Computed values

β-Si3N4, Ge(Si)–O(i) pair, charge -1, spin 1/2, about C1 symmetry, nucleus: Si with 4 N at 1.71 to 1.74 Å, 2.84 Å from the atom with the most spin
functional: HSE06
remark: this charge is never the stable one; the isotropic part lacks core polarization
weakest principal silicon-29 hyperfine coupling: 0.77 MHz
intermediate-magnitude principal value of the ²⁹Si hyperfine tensor: 3.27 MHz
largest-magnitude principal value of the ²⁹Si hyperfine tensor: 3.44 MHz

bare Si(100) p(2×2) surface with tilted dimers, C atom (in CH3Al; bonded to 3 H and Al) of reacted AlHMe2 (split into CH4Al (on Si) and CH3 (on Si)), coverage 0.85 per nm²
functional: r2SCAN ΔSCF on r2SCAN+rVV10 geometries
remark: not checked against measurements; other products may be lower
core-level C 1s binding-energy shift (relative to C bonded to 3 H and Al in gaseous AlHMe2): -0.90 eV
initial-state part of the C 1s shift (relative to C bonded to 3 H and Al in gaseous AlHMe2): 0.97 eV
final-state (screening) part of the C 1s shift (relative to C bonded to 3 H and Al in gaseous AlHMe2): -1.87 eV

α-quartz GeO2, V(O)–V(O) pair, charge -1, spin 1/2, about C2 symmetry, nucleus: O with 2 Ge at 1.73 to 1.75 Å, 6.28 Å from the atom with the most spin, mean of 2 alike
functional: DD-PBE0 on HSE06 geometries
¹⁷O isotropic hyperfine coupling constant: -3.78 MHz
anisotropic ¹⁷O hyperfine coupling constant b (A∥ = a + 2b): -0.44 MHz
¹⁷O nuclear quadrupole coupling e²Qq/h: -7.69 MHz
net spin within the atom's Voronoi cell: 0.003 electrons

the gas-phase protolysis Si(CH3)3(N(CH3)2) + HCOOH → Si(CH3)2(N(CH3)2)(OCHO) + CH4
functional: transition-state theory with Eckart tunneling on ωB97M-V//ωB97X-D3(BJ)
remark: this method missed its lab check on rates
log10 k at 100 °C (high-pressure limit, k in cm³ molecule⁻¹ s⁻¹): -36.9
log10 k at 200 °C (high-pressure limit, k in cm³ molecule⁻¹ s⁻¹): -32.5
log10 k at 300 °C (high-pressure limit, k in cm³ molecule⁻¹ s⁻¹): -29.6
log10 k at 400 °C (high-pressure limit, k in cm³ molecule⁻¹ s⁻¹): -27.4

methyl-functionalized amorphous SiO2 (model of SiOCH) with 2.8 Si-CH3/nm² and 1.4 OH/nm², reaction O-H* + Ru(EtCp)(NC4H4) → O-Ru(EtCp)* + pyrrole (Ru(EtCp)(NC4H4) = (ethylcyclopentadienyl)(pyrrolyl)ruthenium) at a full inhibitor layer of acetic acid (bound by AcOH + OH* → C2H3O2* + H2O; 0.7 per nm²), 1.45 nm² cell
functional: r2SCAN+rVV10
remark: not checked against measurements; one patch of a glass that a learned potential made; the slab may have a lower form
reaction energy before product desorption, relative to the separated reactants: 0.44 eV
ΔE_rxn (separated reactants → separated products): 1.44 eV

glassy InGaZnO4, O atom (bonded to 2 In and 1 Ga; 2.80 Å from the defect) at an O vacancy holding one H (charge -1; as H on metal; the missing O was bonded to 2 Ga and 1 Zn; nearest metals In at 2.0 Å, In at 2.1 Å, In at 2.4 Å, Ga at 2.8 Å and Ga at 3.5 Å)
functional: HSE06 on r2SCAN geometries
remark: such values missed their lab check; a learned potential made the glass; it may ionize in a larger cell; metals trap two of the electrons, and in HSE06 such forms are almost never as stable as charge +1
oxygen-17 quadrupolar coupling C_Q: 5.96 MHz

gaseous CH3C(CH3)NC(CH3)O
functional: PBE0-D3(BJ)
C–H distance: 1.09 Å
shortest C-C bond length: 1.490 Å
upper end of the C-C bond length range: 1.50 Å
shortest C–N bond: 1.270 Å
longest C-N bond length: 1.39 Å
C–O distance: 1.21 Å

Al–acac bond cleavage (Al(acac)* → Al* + acac*) on the Mo(110) facet, acac: acetylacetonate
functional: RPBE//rev-vdW-DF2
remark: DFT didn't follow the whole path
barrier height from the adsorbed reactant to the transition state: 0.58 eV

gas-phase reaction Al(hmds)3 → Al(hmds)2 + hmds, hmds: bis(trimethylsilyl)amido
functional: ωB97M-V//PBE0-D3(BJ)
remark: not checked against measurements
bond dissociation enthalpy, ΔH_298: 492.5 kJ mol⁻¹
ΔG (298 K, 1 bar): 407 kJ mol⁻¹
ΔG (500 K, 1 bar): 349 kJ mol⁻¹
ΔG (700 K, 1 bar): 292 kJ mol⁻¹

gas-phase reaction MoOCl4 + cyclo[CH2SiH2CH2SiH2] → MoO(CH2SiH2CH2SiH2Cl)Cl3, second reactant: a molecular model of a carbosilane ring of two Si; surface modeled: a low-k organosilicate
functional: r2SCAN-D4//ωB97X-D3(BJ) (ωB97X-V for some structures)
remark: not checked against measurements
Δ‡H at 298 K (singlet PES, referenced to separated reactants): 109.9 kJ mol⁻¹

breakdown of Zn(C2H5)2 already adsorbed on ruthenium (0001) into Zn(C2H5)* and C2H5*
functional: harmonic transition-state theory on RPBE//rev-vdW-DF2
remark: it probably has a faster way to split; no saddle was found on the path; a reactant or product has no intact minimum
log₁₀(k_−1/s⁻¹), reverse step, per site with θ = 1 for each reacting adsorbate, T = 300 °C: 2.0

alpha-Al2O3 (R-3c), Cu(i) defect, in the lowest form on its migration path
functional: PBEsol
remark: the supercell may bias an open shell's anisotropy; not checked against measurements
lowest principal elastic dipole moment at charge +2 and E_F = E_v (positive sign: defect expands the lattice): 6.4 eV
middle principal elastic dipole moment at charge +2, Fermi level at VBM (sign convention: positive expands the crystal): 10.2 eV
largest eigenvalue of the defect force-dipole tensor at charge +2, with the Fermi level at the valence band edge (positive when the defect expands the lattice): 35.2 eV

the gas-phase reaction GaCl2(NHiPr) → GaCl2(NH2) + propene
functional: transition-state theory on r2SCAN-D4//PBE0-D3(BJ)
remark: not checked against measurements; the program warned about an electronic state
base-10 logarithm of the high-pressure limiting rate constant (in s⁻¹) at 200 °C: -16.9
base-10 logarithm of the high-pressure limiting rate constant (in s⁻¹) at 300 °C: -11.6
base-10 logarithm of the high-pressure limiting rate constant (in s⁻¹) at 400 °C: -7.8

bixbyite In2O3, F(O) defect, charge +1
functional: HSE06
separation between fluorine and its 4th closest neighboring indium atom: 2.43 Å
bond-stretching force constant k between F and its 4th closest In atom: 0.2 eV/Å²

free-standing (111) slab of nonpolar orthorhombic (Pbcn) HfO2 with 3 cation layers, indexed on a 4.9 × 5.7 × 5.2 Å cell, bare
functional: r2SCAN+rVV10
remark: not checked against measurements; it may have no barrier to the lower form; only metastable
cation sublattice layer spacing L1–L2 (L1 at the surface, both faces averaged): 3.016 Å

substitutional chlorine on the zirconium sublattice of an unsupported β-ZrNCl monolayer
functional: r2SCAN+rVV10
remark: the same atoms are lower as another defect; an unsure charge correction; such values missed their lab check
transition level ε(2+/+) measured from the VBM: -0.14 eV
transition level ε(2+/+) measured down from the CBM: 2.33 eV
defect level ε(+2/+1) with respect to the vacuum level: -7.09 eV